Calculated properties

Calculations on KCuAsO4 (space group Cc) (metal: K) with r²SCAN yield a reduction limit against K of 2.75 V, a capacity for K of the first step of reduction of 39 mAh/g, an oxidation limit against K of 3.66 V and a capacity for K of the first step of oxidation of 55 mAh/g.